monoclinic zirconium oxide, Au_Zr, defect charge of -1 by r2SCAN (remark: such values missed their lab check) → oxygen 1s initial-state core-level shift (CLS) in binding energy with respect to the pristine crystal, for the one atom with the highest value among 3 inequivalent types 3.0 Å from the center of the defect -0.07 eV, initial-state O 1s core-level binding energy shift relative to the pristine crystal for an atom 3.1 Å from the defect center -0.11 eV
aqueous-phase scission of the tin–oxygen bond in Sn(OH)F₂-OSn(OH)₃ (a molecular model for SnO₂) by the F⁻ ion, 3 additional explicit water molecules, 1 M etchant, pathway in which the metal first binds the incoming group by r²SCAN-D4/SMD//B3LYP-D4 (remark: this method missed its lab check; the metal has fewer neighbors than in many solids, so may react far more easily than its film; the metal may hold too few waters; ωB97M-V's barriers on metals are below measured ones; forms with a further bridge, which can be much lower, were left out) → Gibbs energy of activation at 25 °C taken as the largest increase from the reactants or any preceding minimum 71.0 kJ mol⁻¹, log10 of the Eyring rate constant per bond (s⁻¹) at 25 °C and 1 M etchant 0.3
cristobalite (α) SiO₂(101) holding 4.9 OCH₃ per nm², recoil ejection of SiO(CH3) from the surface, 31.68 eV center-of-mass recoil of SiO(CH₃) along the outward normal, with its Si atom 3.33 Å below the highest atom and 3 Si-O bonds to the substrate, cell area 1.63 nm², T = 0 K, one trajectory by r²SCAN molecular dynamics → E_kin,⊥(SiO(CH₃)) at t = 5.3 fs 28.62 eV, E_kin,⊥(SiO(CH₃)) at t = 10.56 fs 23.09 eV, E_kin,⊥(SiO(CH₃)) at t = 16.57 fs 17.59 eV, E_kin,⊥(SiO(CH₃)) at t = 24.12 fs 13.66 eV, E_kin,⊥(SiO(CH₃)) at t = 31.28 fs 12.09 eV, E_kin,⊥(SiO(CH₃)) at t = 40.07 fs 10.19 eV
Si₀.₅Ge₀.₅(100)-(2×1) with its dimer atoms each bearing one Cl, etch step Cl2(g) → 2 Cl (together on the site's own Si), with the surface's Ge-Si (the named bond) and Si-Cl parted, and Ge-Cl formed (the first reaction of Cl2 near the Si-Ge back bond of (*Ge)(*Si)SiCl2; once the site has reacted with 1 Cl2), in-plane supercell area: 1.22 nm2 by rev-vdW-DF2//r²SCAN+rVV10 (remark: not checked against measurements; includes the strain of a crowded layer; one random arrangement of the alloy) → pre-reaction adsorption energy, negative for a bound state -0.19 eV, product energy with respect to the separated reactants -1.90 eV
a-Ru₃₅W₆₅, amorphized by a melt-quench cycle by PBEsol (remark: one sample is partly crystalline; a learned potential made the glass) → electronic DOS N(εF) per atom 0.80 states/(eV atom)
reaction SiH3CH3* → CH3* + SiH3* on Ni-terminated δ-Ni2Si(100) (axes b < a < c) precovered with 13.4 Si per nm², periodic surface cell of 1.05 square nanometres by r²SCAN+rVV10//rev-vdW-DF2 (remark: the same calculation in rev-vdW-DF2 missed its lab check on clean surfaces' barriers; the surface itself rearranges; it binds differently on the clean surface; the clean surface's value is doubtful) → ETS(covered) − ETS(clean), both relative to the gas phase 2.08 eV
CH₃OH* → CH₃O* + H* on Rh(111) precovered with 1.3 hfac nm⁻², 1.57 nm² cell, hfac: hexafluoroacetylacetonate by rev-vdW-DF2 (remark: the barrier may be too high, as the path starts above the reactants' lowest state) → stretched O-H bond length in the TS geometry (bond breaking) 1.54 Å, ν‡ (magnitude of the imaginary frequency, fixed slab) 791 cm-1, net Bader charge on the adsorbate in the activated complex -0.21 e, ΔZPE‡ (forward) -0.26 eV
the gas-phase abstraction Co(acac)2 + NH2 → Co(CH3C(O)CHC(CH2)O)(acac) + NH3, acac: acetylacetonate by transition-state theory with Eckart tunneling on PW6B95-D3(BJ)//ωB97X-D3(BJ) (remark: not checked against measurements) → log10 k_HPL at 100 °C (k in cm³/molecule/s) -15.0, log10 k_HPL at 200 °C (k in cm³/molecule/s) -14.7, log10 k_HPL at 300 °C (k in cm³/molecule/s) -14.4, log10 k_HPL at 400 °C (k in cm³/molecule/s) -14.1